First-principles data

Within r²SCAN+D3(BJ), ZrSe2 in R-3m (-0.75% biaxial strain in the (0001) plane) is found to have an atomic volume of 26 Å3/atom.